We ran r²SCAN on r²SCAN+rVV10 geometries on a surface Hf atom (bonded to 6 O, and to N of the adsorbate; 1.5 Å below the adsorbate-free surface's top heavy atom; one of 2 alike) beside intact adsorbed Al(NMe2)3 on hydroxylated monoclinic HfO$_{2}$($\bar{1}$11) surface (2.3 terminal OH/nm², 2.3 bridging OH/nm²) (coverage 0.76 per nm²) and found that its Bader charge of Hf (ground state) is 2.66 e.